First-principles data

| Compound | Space group | Functional | Real part of the dielectric function at 633 nm | Imaginary part of the dielectric function at 633 nm |
|---|---|---|---|---|
| Al1 Mg4 Sn3 Sr2 | P-4m2 | r²SCAN | 11 | 15 |
| As3 S2 Sc6 Te1 | C2/m | r²SCAN | 5.8 | 6.0 |